First-principles data

HSE06 gives substitutional Tc in Ge-I (μ_tot(q = 0) = 1 μB, μ_tot(q = -1) = 0 μB) (remark: such barriers missed their lab check, and real ones can be far lower) a classical e⁻ capture barrier (CCD curve crossing, q_initial = 0) of 1.45 eV, an electron capture barrier from Marcus theory (initial charge state 0) of 1.73 eV, a hole capture barrier Eb (classical, CCD, initial charge state q = -1) of 0.01 eV and a Marcus hole-capture barrier, q = -1 of 0.01 eV.

HISS gives N-site Sb in wurtzite AlN (N↑ − N↓ equivalent to 0 μB at q = +4 and 1 μB at q = +3, higher-lying local minimum at q = +3) (remark: one charge is never the lowest (negative U); the spin is unsure; a lower electronic state was found; an unsure charge correction; such barriers missed their lab check, and real ones can be far lower) a hole capture barrier Eb (classical, CCD, initial charge state q = +3) of 0.02 eV and a Marcus hole-capture barrier, q = +3 of 0.05 eV.

HSE06 gives Al-site W in alpha-Al2O3 (space group R-3c) (μ_tot(q = +2) = 1 μB, μ_tot(q = +1) = 2 μB) (remark: a lower state was found; from an extrapolated curve; such barriers missed their lab check, and real ones can be far lower) a hole capture barrier Eb (classical, CCD, initial charge state q = +1) of 0.95 eV.

DD-r²SCAN predicts that Sn on Ga's site next to a vacancy of O in β-Ga2O3 (space group C2/m) (on the Ga site with 4 O neighbours at a mean 1.84 Å and the O site with 3 Ga neighbours at a mean 1.91 Å, net spin 1 μB at charge +2 and 0 μB at charge +1, in a metastable form at charge +2) (remark: one charge is never the lowest (negative U); the pair isn't bound at some charges; such barriers missed their lab check, and real ones can be far lower) has a classical e⁻ capture barrier (CCD curve crossing, q_initial = +2) of 1.49 eV and an electron capture barrier from Marcus theory (initial charge state +2) of 1.57 eV.

DD-r²SCAN predicts that Ga-site Al neighboring interstitial O in InGaZnO4 (space group P2/m) (no cation disorder, net spin moment 1 μB in charge state -1 and 0 μB in charge state -2, charge state -2 being a metastable configuration) (remark: one charge is never the lowest (negative U); the pair isn't bound at some charges; one vibration describes it poorly; such barriers missed their lab check, and real ones can be far lower) has a classical e⁻ capture barrier (CCD curve crossing, q_initial = -1) of 0.16 eV, an electron capture barrier from Marcus theory (initial charge state -1) of 0.06 eV and a Marcus hole-capture barrier, q = -2 of 0.24 eV.

DD-r²SCAN predicts that O-site C in A-type La2O3 (N↑ − N↓ equivalent to 1 μB at q = +5 and 0 μB at q = +4, higher-lying local minimum at q = +5) (remark: it has rearranged away from the named sites; one charge is never the lowest (negative U); an unsure charge correction; the host also self-traps holes; such barriers missed their lab check, and real ones can be far lower) has a hole capture barrier Eb (classical, CCD, initial charge state q = +4) of 0.03 eV and a Marcus hole-capture barrier, q = +4 of 0.04 eV.

HSE06 gives Si-site Ag in zinc-blende SiGe (ordered alloy, total magnetic moment 2 μB for q = -1 and 1 μB for q = -2) (remark: the spin is unsure; from an extrapolated curve; such barriers missed their lab check, and real ones can be far lower) a classical e⁻ capture barrier (CCD curve crossing, q_initial = -1) of 0.03 eV and a hole capture barrier Eb (classical, CCD, initial charge state q = -2) of 1.45 eV.

HISS gives C-site B neighboring a Si-site vacancy in 4H-SiC (at the h site of C and the k site of Si, spin moment 1 μB in charge state -2 and 0 μB in charge state -3) (remark: the same atoms are lower as another defect; such barriers missed their lab check, and real ones can be far lower) a classical e⁻ capture barrier (CCD curve crossing, q_initial = -2) of 0.04 eV and an electron capture barrier from Marcus theory (initial charge state -2) of 0.04 eV.

HISS gives Mg-site Tc in periclase (MgO) (μ_tot(q = +3) = 2 μB, μ_tot(q = +2) = 3 μB) (remark: such barriers missed their lab check, and real ones can be far lower) a hole capture barrier Eb (classical, CCD, initial charge state q = +2) of 0.14 eV and a Marcus hole-capture barrier, q = +2 of 0.14 eV.

HSE06 gives a vacancy of Sc in cubic Sc2O3 (space group Ia-3) (on the Sc site with 6 O neighbours at a mean 2.12 Å, net spin 0 μB at charge +1 and 1 μB at charge 0) (remark: the spin is unsure; may be a broken-symmetry spin state; such barriers missed their lab check, and real ones can be far lower) a hole capture barrier Eb (classical, CCD, initial charge state q = 0) of 0.00 eV and a Marcus hole-capture barrier, q = 0 of 0.01 eV.

r2SCAN gives substitutional Bi neighboring substitutional Te in diamond cubic Si (space group Fd-3m) (μ_tot(q = +2) = 1 μB, μ_tot(q = +1) = 0 μB) (remark: one charge is never the lowest (negative U); it has rearranged away from the named sites; the pair isn't bound at some charges; one charge would lose its carrier to a band; such barriers missed their lab check, and real ones can be far lower) a hole capture barrier Eb (classical, CCD, initial charge state q = +1) of 0.17 eV.

r2SCAN predicts that O-site S neighboring an O-site vacancy in monoclinic HfO2 (space group P2_1/c) (at O sites with 3 Hf neighbors (average 2.08 Å) and 3 Hf neighbors (average 2.08 Å), spin moment 1 μB in the -1 charge state and 0 μB in the -2 charge state) (remark: it has rearranged away from the named sites; one charge is never the lowest (negative U); such barriers missed their lab check, and real ones can be far lower) has a classical e⁻ capture barrier (CCD curve crossing, q_initial = -1) of 0.13 eV and an electron capture barrier from Marcus theory (initial charge state -1) of 0.13 eV.

DD-r²SCAN predicts that an Y-site vacancy in cubic Y2O3 (6-fold O-coordinated Y site, mean distance 2.28 Å, total magnetic moment 2 μB for q = +1 and 1 μB for q = 0) (remark: the carrier changes its orbital on the way; the host also self-traps holes; from an extrapolated curve; such barriers missed their lab check, and real ones can be far lower) has a hole capture barrier Eb (classical, CCD, initial charge state q = 0) of 0.03 eV.

HISS predicts that O-site N in anatase (TiO2) (μ_tot(q = +5) = 0 μB, μ_tot(q = +4) = 1 μB) (remark: it has rearranged away from the named sites; one charge is never the lowest (negative U); an unsure charge correction; from an extrapolated curve; such barriers missed their lab check, and real ones can be far lower) has a classical e⁻ capture barrier (CCD curve crossing, q_initial = +5) of 0.00 eV.

HSE06 gives Si-site Hf neighboring Si-site Mg in beta-Si3N4 (N↑ − N↓ equivalent to 1 μB at q = +1 and 0 μB at q = 0, higher-lying local minimum at q = 0) (remark: from an extrapolated curve; such barriers missed their lab check, and real ones can be far lower) a hole capture barrier Eb (classical, CCD, initial charge state q = 0) of 0.08 eV and a Marcus hole-capture barrier, q = 0 of 0.10 eV.

r2SCAN gives Sc on Hf's site next to interstitial H in HfZrO4 (space group Pc) (net spin 0 μB at charge 0 and 1 μB at charge -1) (remark: one charge is never the lowest (negative U); one charge would lose its carrier to a band; from an extrapolated curve; such barriers missed their lab check, and real ones can be far lower) a classical e⁻ capture barrier (CCD curve crossing, q_initial = 0) of 0.27 eV and an electron capture barrier from Marcus theory (initial charge state 0) of 0.29 eV.